KF5 (I41/amd) by r2SCAN (remark: doubtful) -> hole mass (harmonic mean over directions) 0.540 m_e
CdAl4Sb4Se (R3m), +2.4% uniaxial strain along [11-20], other dimensions held by r2SCAN -> mean electron effective mass 0.13 electron masses
GeLuPt₃ (P4mm) by r2SCAN -> bulk modulus 133 GPa
K2PdSe2 (Cmc21), on the lattice of K2PdS2 by HSE06 -> onset of strong absorption (10 per μm) 2.824 eV, refractive index at 589 nm 2.671, refractive index at 193 nm 2.023, extinction coefficient at 193 nm 1.413
C₃La₂Mo₂ (C2/m), +1.5% isotropic strain within the (100) plane by optB88-vdW -> calculated band gap 0.00 eV
CuRhTi₄ (Cmmm) by r2SCAN -> volume 15.3 Å³ per atom
PtS₆SnTi (P3̄1c) by GLLB-SC -> hole mass (harmonic mean over directions) 1.125 m_e
RhRu₆ (R3̄m) by SG4 -> volume 13.4 Å³ per atom
Au₂InPu₂ (P4/mbm) by PET-OMat-S (machine-learned potential) (remark: not the ground state; without LO-TO splitting) -> highest zone-center phonon frequency 125 cm⁻¹
TiMo (C2/m) by HSE06 -> calculated band gap 0.00 eV
ClI₅K₂Na₄ (C2/m), shear strain of +1.2% between the [010] and [001] directions by DSH (remark: doubtful: the differences between the cells may be largely numerical noise or rounding) -> calculated band gap 5.89 eV
SrCaSnPbTe4 (P2/m), +2% uniaxial strain along [010] by r2SCAN -> volume 35.0 Å³ per atom